Calculated properties

At the r2SCAN+rVV10 level, the reaction O-H* + Ru(tmm)(CO)3 → O-Ru(CO)3(tmm·H)* (Ru(tmm)(CO)3 = tricarbonyl(trimethylenemethane)ruthenium) at a full inhibitor layer of bis(dimethylamino)dimethylsilane (bound by SiMe2(NMe2)2 + H* → SiC4H12N* + C2H7N; 1.4 per nm²) on Cu$_{2}$O(100) with bridging OH at an areal density of 5.6/nm², standing in for copper's native oxide (slab cell with a surface area of 1.43 nm²) (remark: not checked against measurements) shows a transition-state energy referenced to the reactants at infinite separation of 0.65 eV, an energy barrier with respect to the adsorbed state of 1.36 eV, a shift of the transition-state energy by the inhibitor, inhibited less uninhibited surface, each at its best site of 0.46 eV and an energy change of reaction from isolated reactants to adsorbed products of 0.10 eV.
According to rev-vdW-DF2//r2SCAN+rVV10, the reaction [C2H4O]H* + MoCl5 → [C2H4O]MoCl4* + HCl at a full inhibitor layer of ethanol (bound by EtOH → C2H5O* + ½ H2; 4.2 per nm²) on clean Pt(111) surface (slab cell with a surface area of 1.67 nm²) (remark: not checked against measurements; the reference layer relaxed to a lower form) has a transition-state energy referenced to the reactants at infinite separation of 0.21 eV, an energy barrier with respect to the adsorbed state of 1.00 eV and an overall reaction energy, separated reactants to separated products of -0.01 eV.